DFT results

F6MgOs [#148] by r2SCAN => bulk modulus 27 GPa